At the HSE06 hybrid DFT level, Au3 In2 Ni2 Pd2 (space group #2) (P-1 configuration, 43% heteroatomic pairs) (remark: doubtful: it includes the strain energy of another functional's geometry) shows an energy per atom referenced to the Cm atomic arrangement of -20.58 meV per atom.
According to rMS-RPBEl, HfPd2NiGe2 (space group P-4m2) (on the lattice of TiPd2NiGe2) has a calculated band-gap energy of 0.00 eV.
According to mBJ, CuAgCrO4 (space group I-4) has a calculated band-gap energy of 0.50 eV.
According to v2-sregTM, Co1 V5 (space group #65) has a density of states N(E) averaged over approximately EF ± 0.2 eV of 0.945 states/eV per atom.
At the HSE06 hybrid DFT level, ordered Hf0.5Ti0.5S0.25Se1.75 (space group #156) (remark: doubtful) shows a calculated band-gap energy of 0.42 eV.
According to HSE06+D3, ordered In0.5Al0.5S0.25Te0.75 (space group #156) has a cell parameter a of 4.085 Å, a c-axis lattice parameter of 17.50 Å, a ρ of 4.587 g/cm3, an average nearest-neighbor distance ⟨dNN⟩ of 2.647 Å, a shortest center-to-vertex distance in the S coordination polyhedron of 2.574 Å and a longest S–X distance (X = first-shell neighbor) of 2.574 Å.
At the vdW-DF level, H1 I2 La1 (space group #194) shows a calculated Eg^dir of 2.801 eV.
At the HSE06 hybrid DFT level, Ca2 F2 Te1 (space group #164) (-1.5% (11-20) biaxial strain) shows an average volume per atom of 20.8 Å^3/atom.
According to DD-RSH-CAM, C31H27NO (space group #1) (-1.2% (100) biaxial strain) has a calculated Eg^dir of 4.335 eV.
According to r2SCAN meta-GGA, Ni2 O6 Sn1 Zr1 (space group #146) (collinear AFM, moments changing sign from one (0001) plane to the next) has an average volume per atom of 11.2 Å^3/atom.
According to DFT-LDA, C2 Cl3 N1 (space group #36) (at 3 GPa) has a CBM effective mass of 0.86 m_e.
At the TPSS level, ordered YSc0.5In0.5N2 (space group #119) (remark: doubtful: it includes the strain energy of another functional's geometry) shows a ΔHf of -1.31 eV atom⁻¹.
According to GGA-PBEsol, ordered Ti3Co2Si1.5Ge1.5 (space group #38) has a density of states N(E) averaged over approximately EF ± 0.4 eV of 0.803 states/eV per atom.
According to rVV10, C8H9NOS (space group #2) (at 1.5 GPa) has a hole effective mass (harmonic mean over directions) of 2.384 m_e.
According to EAM (force field), Fe2 Ni3 Pd2 (space group #12) has a Hill shear modulus of 45.65 GPa, a Young's modulus E in the Hill approximation of 124.3 GPa, a νH of 0.362, an aggregate compressional wave velocity VP of 4.690 km/s, a transverse acoustic velocity vT in polycrystalline form of 2.183 km/s and a ΘD (elastic) of 316.2 K.
According to optB86b-vdW, Al2 Nb1 (space group #181) (at the lattice parameters of WAl2) has a density of states N(E) averaged over approximately EF ± 0.2 eV of 0.815 states/eV per atom.